When a (1 3 0)-oriented surface of NiTa3B3 (#63) (no spin) is calculated with DFT-r2SCAN, the surface energy is 3.30 J/m2.
When NiFe4 (#12) is calculated with DFT-PBEsol, the largest atomic moment is 1.53 μB, the magnetisation is 0.00 T and the size of the spin polarisation at Fermi level is 0.00 %. Experiment gives Fe0.8Ni0.2 (alloy) a saturation moment per atom of 2.22 μB.
When VIn2Se4 (#164) is calculated with r2SCAN+rVV10, the density is 5.35 g/cm³, the energy above competing phases is 9 meV/atom and the cohesive energy is 3.79 eV/atom.
We ran r2SCAN+DMFT at 600 K on Ti6ON5 (C2/m) and found that its magnetic ions' share of the states at the poorer edge of the gap by DMFT, taken as 0 if there is no gap or a wide band sets it is 0.00 %.
We ran DFT-r2SCAN on Fe15Mn2Sm2 (#166) and found that its volume is 14.2 Å³/atom.
We ran DFT-HSE06 on Na2MgH4 (I4/mmm) and found that its computed band gap is 4.54 eV.
When V3Te2 (#139) is calculated with PBEsol+DMFT at 600 K with a fixed double counting, paramagnetic, the paramagnet's gap by DMFT is 0.0 eV, the mass enhancement by DMFT is 1.47, the electronic heat capacity coefficient γ by DMFT, per formula unit is 17.4 mJ/(mol K²), the largest instantaneous local moment along one axis by DMFT is 2.06 μB and the paramagnet's largest lasting local moment along one axis by DMFT is 0.51 μB.
When the (101) surface of SrBiO3 (P21/c) is calculated with DFT-r2SCAN, the ionization potential is 4.00 eV.
When ScVO3 (Pnma) is calculated with DFT-HSE06, the computed least direct gap is 2.77 eV, the density is 4.66 g/cm³ and the energy above competing phases is 49 meV/atom.
We ran DFT-r2SCAN on PtLiH3 (#221) and found that its volume is 8.7 Å³/atom.
When diindium trisulfide (#9) is calculated with DFT-HSE06, the formation energy is -0.66 eV/atom. As measured, In2S3 (I41/amd) has a formation enthalpy of -356 kJ/mol.
We ran DFT-r2SCAN on Co8GeSi2 (#71) and found that its density is 7.96 g/cm³, its energy above competing phases is 92 meV/atom, its cohesive energy is 4.74 eV/atom and its states at Fermi level is 0.58 per eV per atom.